First-principles data

WRuP2 in Pmn21, (010) surface, 11.6 Å film
functional: DFT (PBEsol)
calculated E_g: 0.00 eV

LiCuTi4S8 in F-43m, no. 216
functional: DFT (PBE)
formation enthalpy: -1.28 eV/atom

Al5InP3As3 in Cm, no. 8
functional: GFN1-xTB (tight binding)
VRH shear modulus G: 28.69 GPa
Young's modulus (Voigt–Reuss–Hill average): 75.14 GPa
Γ-point frequency of the computational cell's topmost phonon branch: 409.9 1/cm
ΔH_mix relative to In2PAs (Cm) and Al2PAs (Cm): -118.3 meV/atom
Poisson's ratio (Voigt–Reuss–Hill average): 0.309
Vickers hardness H_V from an empirical formula: 4.332 GPa

ordered Mg0.5Zn0.5O(11-20) in R-3m, no. 166, t_film = 8.9 Å
functional: DFT (PBE)
E_vac − E_CBM: 3.41 eV